Crystal  Space group  System  Functional  Substitutional energy [eV]
wurtzite ZnS  P63mc  P substituting for S, 1 in 18  r²SCAN  2.7
orthorhombic CrAlO2Cl2  Pmm2, #25  Co substituting for Cr (Co_Cr), on 1 of 4 sublattice sites  rev-vdW-DF2  2.4